Calculated properties

* aqueous conversion of [Ag(C2H8N2)(H2O)2]⁺ (roughly tetrahedral, singlet, ligand bound by 2 amine N) to [Ag(C2H8N2)(H2O)]⁺ (linear, singlet, ligand bound by 1 amine N), balanced by liquid water; ligand, in any protonation state: ethylenediamine: PBE0-D3(BJ)/SMD//B3LYP-D4 with no outer waters (remark: not checked against measurements) ΔG° at 25 °C 3.3 kJ mol⁻¹
* the aqueous conversion of [Pb(C4H4O6)(H2O)] (distorted seesaw, singlet, ligand bound by 1 alcohol OH and 2 carboxyl O, protonated at alcohol O and coordinated alcohol O) to [Pb(C4H4O6)(H2O)3] (square pyramidal, singlet, ligand bound by 2 carboxyl O, protonated at alcohol O ×2), balanced by liquid water; ligand, in any protonation state: L-tartrate: ωB97M-V/SMD//B3LYP-D4 with no outer waters (remark: not checked against measurements) ΔG° at 25 °C 17.2 kJ mol⁻¹
* aqueous conversion of [InCl(OH)(H2O)4]⁺ (octahedral, singlet) to [InCl(OH)(H2O)5]⁺ (pentagonal bipyramidal, singlet), balanced by liquid water: LC-ωPBE-D3(BJ)/SMD//B3LYP-D4 with no outer waters (remark: not checked against measurements) ΔG° at 25 °C 18.9 kJ mol⁻¹
* aqueous conversion of [VO2(C3H4O4)(H2O)3]⁺ (distorted octahedral, singlet, ligand bound by 1 carboxyl O, protonated at carboxyl O ×2) to [VO(C3H4O4)(OH)2(H2O)]⁺ (octahedral, singlet, ligand bound by 2 carboxyl O, protonated at carboxyl O ×2), balanced by liquid water; ligand, in any protonation state: malonate: ωB97M-V/SMD//B3LYP-D4 with no outer waters (remark: not checked against measurements) ΔG° at 25 °C -0.5 kJ mol⁻¹